Calculated properties

Formula  Symmetry  System  Method  Result  measured
orthorhombic YRe2SiC  Cmcm, no. 63  -  DFT (PBE)  distance from Y to its farthest first-shell neighbor 2.724 Å  -
WS2  P63/mmc  -2% biaxial strain in the (0001) plane  GW (G0W0 from PBEsol)  calculated energy gap 1.4 eV  unstrained WS2 (P63/mmc): band gap = 1.35 eV (indirect, bulk)